Simulation summary

Within rev-vdW-DF2, the band of the Si-O stretch of OH bonded to Si (mixed with the bend of OH bonded to Si; motion of the slab's own bonds; 5 modes per cell) at the reacting site before the step Hf-O-H* + AlMe3 → Hf-O-AlMe2* + CH4 (earlier: HfCl4 binds at O-H and loses Cl as HCl, then H2O replaces the grafted group's Cl with OH, releasing HCl (three times)) on OH-terminated α-cristobalite SiO2(101) with 4.9 single Si-OH groups per nm² (lateral cell size 1.6 nm²) is found to have a mean length of the stretching bonds of 1.636 Å.